DFT results

AuSbS$_2$ (R3m, #160) was studied in revTPSS (remark: doubtful: the gap is so narrow that the bands may be crossed or inverted), where its calculated lowest direct bandgap equals 0.188 eV.
YbNaS$_2$ (R-3m, #166) (-1% uniaxial strain along [0001]) was studied in HSE06 (remark: 4f levels left out), where its calculated lowest direct bandgap equals 4.338 eV.
AuGaF4 (Cmmm) (on the lattice of AuScF4) was studied in B3LYP, where its calculated lowest direct bandgap equals 2.391 eV.
InCuC$_2$O$_6$ (R-3, #148) was studied in PBE+U, where its calculated lowest direct bandgap equals 2.030 eV.